DFT results

Formula  Symmetry  Case  Method  Nearest-neighbour As–Zn distance, charge state -1 [Å]  off-center displacement of As (charge state -1) [Å]
zinc-blende ZnSe  F-43m  As on Zn's site  r²SCAN  2.46  0.90